Computed values

With r²SCAN, we obtain for Ca2Lu3N4 (P-3m1) an E_f of -1.6 eV atom⁻¹.

With r2SCAN+U, we obtain for Bi2FeGaO6 (Pc) an E_f of -1.6 eV atom⁻¹.

Calculations on In2Pt15Sn2Th (P4/mmm) (elements: In and Sn) with r²SCAN yield a minimum In/Sn site-exchange energy of 0.02 eV.

With an optimally tuned hybrid (PBE-based), we obtain for BrI3Pd2 (P-1) a tuned fraction of short-range exact exchange of 35.4 % and a Wannier spread Ω of the orbital used for tuning of 2.41 Å².

With r²SCAN, we obtain for MnP-type iridium monosilicide (Pnma) a shear modulus μ of 95 GPa and an elastic modulus (E) of 250 GPa.

Calculations on platinum digermanide (PtGe2) (Pnnm) with r²SCAN yield a root-mean-square Fermi speed ⟨v_F²⟩^(1/2) of 6.06 10⁵ m/s, an a-axis plasma frequency of 5.00 eV, a ħω_p,b of 3.91 eV and an ωp (E ∥ c) of 3.91 eV.

Calculations on iron orthoniobate (FeNbO4) (Pbcn) with r2SCAN+U yield an E_f of -2.5 eV atom⁻¹.

With r²SCAN, we obtain for AlNiSi (F-43m) a minimum plasma frequency over polarization directions of 7.38 eV, a principal plasma energy ratio ħω_p,mid/ħω_p,max of 1, a total solar absorptance of a smooth, flat surface of 34 %, a visible light transmittance of a film 10 nm thick of 67 %, a localised surface plasmon Q factor (−ε1/ε2) for 800 nm light of 4.93 and a reflectance (800 nm) of 90 %.

Calculations on spinel MgO4Rh2 (Fd-3m) (temperature: 300) with r²SCAN yield a κph ∥ c (300 K, BTE, r2SCAN) of 55.92 W/(m K).

Calculations on the (10-11) facet of alpha-germanium(IV) nitride with r²SCAN yield a γ_surf of 1.9 J m⁻².

Calculations on MgMnMo3O8 (P6_3mc) with HSE yield an atomic volume of 11 Å3/atom.

Calculations on the (301) facet of O20Sb12Si (I23) with r²SCAN yield a γ_surf of 0.3 J m⁻².

With r²SCAN, we obtain for the (001) facet of B3CuP2S2 (P-4m2) a γ_surf of 1.2 J m⁻².

Calculations on CaDyN2O4TaTi (Pc) with HSE (remark: 4f levels left out) yield a calculated bandgap of 2.8 eV.

With r²SCAN, we obtain for the (10-14) facet of O8Pd3Ru (R-3m) a γ_surf of 0.9 J m⁻².

With r2SCAN+rVV10, we obtain for CdZnInOF5 (Pna21) an electron effective mass for density of states calculations of 0.38 m₀, a hole DOS mass of 22.08 m₀, a smallest splitting between the lowest and next conduction bands near the conduction band minimum of 0.76 eV, a lightest principal electron mass of 0.38 m₀, an effective electron mass mn* in the direction of largest mass of 0.40 m₀ and an energy separation between the CBM and the opposite-spin conduction band edge of 0.00 eV.

With r²SCAN, we obtain for Na4Ca4Mn8Sn3Sb5 (P4mm) an E_f of -0.5 eV atom⁻¹.

With r²SCAN, we obtain for N4TiZn2Zr (Pc) a crystallographic density Dx of 5.89 g/cm3, an energy above the lowest-energy combination of other phases of 34 meV/atom and a cohesive energy of 5.12 eV atom⁻¹.

Calculations on Co2Ga3Mn5V2 (I4mm) with r²SCAN yield a crystallographic density Dx of 7.47 g/cm3, an energy above the lowest-energy combination of other phases of 12 meV/atom, a cohesive energy of 3.91 eV atom⁻¹ and a N(EF) of 0.38 per eV per atom.

With r2SCAN+U, we obtain for O4ScW (Cmmm) an E_f of -2.9 eV atom⁻¹.

With r²SCAN, we obtain for CaGeN2 (P4_12_12) a hydrostatic piezoelectric charge coefficient of 0.0 pC/N, a maximum shear piezoelectric coefficient of 1.9 pC/N, a maximum thickness-shear electromechanical coupling coefficient k² of 0.1 % and a sensor FOM (clamped thin film) of 1.5 GV/m.

Calculations on As4In2SnZn (I-42m) with HSE yield a calculated bandgap of 0.4 eV.

With r²SCAN, we obtain for MgN14Sc3Ti9 (R3) a reflectivity difference ΔR between polarisations at λ = 633 nm of 1 points, an avg. imaginary dielectric constant from band-to-band transitions (800–2500 nm) of 13.3, a mean absorption cross section per unit volume of a small sphere in water at wavelengths from 700 to 1350 nm of 18.5 μm² per μm³ and a mean absorption cross section per unit volume of a small sphere in water at wavelengths from 400 to 700 nm of 12.3 μm² per μm³.

With r²SCAN, we obtain for Sc3O4 (Fd-3m) (remark: the magnetic order is undecided) a net spin moment of 0.1 μ_B/atom.